Computed values

Ru7Ga3 [C2/m] by DFT (r2SCAN) → density of states N(E) averaged over approximately EF ± 0.2 eV 0.747 states/eV per atom
cubic Sn2Ge [#225] by hybrid DFT (HSE06) → density of states N(E) averaged over approximately EF ± 0.2 eV 0.351 states/eV per atom, average Fermi velocity 10.72 10⁵ m/s